First-principles data

| Crystal | System | Functional | Remark | Result |
|---|---|---|---|---|
| O3≡Si• dangling bond near the SiO₂/Si₀.₇₅Ge₀.₂₅(110) interface, with the Si₀.₇₅Ge₀.₂₅ pseudomorphically strained to Si | 4.3 Å into the amorphous SiO2 from interface 2, total charge 0, reaction: Si• + HF → Si-F + H | r²SCAN+rVV10 + transition-state theory with a kT/h prefactor | one path at one site in one model; not checked against measurements | log₁₀ of the forward reaction rate (s⁻¹) including zero-point energy at 125 °C 5.9; log₁₀ of the forward reaction rate (s⁻¹) including zero-point energy at 400 °C 9.0; log10(k_rev/s⁻¹) with zero-point energy correction at 125 °C -9.4; log10(k_rev/s⁻¹) with zero-point energy correction at 400 °C 0.0 |
| O vacancy near the amorphous SiO₂/amorphous InGaZnO₄ interface | 6.3 Å into the amorphous InGaZnO4 from interface 2, total charge +2, reaction: H in the O vacancy + H on a nearby anion → the vacancy + H2 | HISS + transition-state theory with a kT/h prefactor | one path at one site in one model; the reactants have a lower arrangement; not checked against measurements | log₁₀ of the forward reaction rate (s⁻¹) including zero-point energy at 125 °C 4.8; log₁₀ of the forward reaction rate (s⁻¹) including zero-point energy at 400 °C 8.4 |
| O vacancy near the amorphous Al₂O₃/amorphous SiO₂ interface | 6.1 Å into the amorphous SiO2 from interface 1, total charge 0, reaction: among the atoms of Si-Si + H2, a step that breaks H-H and forms Si-H and Si-H | HISS + transition-state theory with a kT/h prefactor | one path at one site in one model; a more direct path may be much lower; may include a change elsewhere in the stack; not checked against measurements | log₁₀ of the forward reaction rate (s⁻¹) including zero-point energy at 125 °C -0.7; log₁₀ of the forward reaction rate (s⁻¹) including zero-point energy at 400 °C 5.1; log10(k_rev/s⁻¹) with zero-point energy correction at 125 °C -40.0; log10(k_rev/s⁻¹) with zero-point energy correction at 400 °C -18.1 |
| an As dangling bond (backed by two Ga and one As) near the interface of Al2O3 on As-terminated GaAs(001) | 1.6 Å into the GaAs from interface 2, the lower As-terminated (001) face of GaAs against Al2O3, total charge 0, reaction: As-H → bare As + H in a nearby bond | HISS + transition-state theory with a kT/h prefactor | one path at one site in one model; a route with other bond changes is lower; the bonds that change differ from those named; not checked against measurements | log₁₀ of the forward reaction rate (s⁻¹) including zero-point energy at 125 °C -4.3; log₁₀ of the forward reaction rate (s⁻¹) including zero-point energy at 400 °C 3.0; log10(k_rev/s⁻¹) with zero-point energy correction at 125 °C -10.4; log10(k_rev/s⁻¹) with zero-point energy correction at 400 °C -0.6 |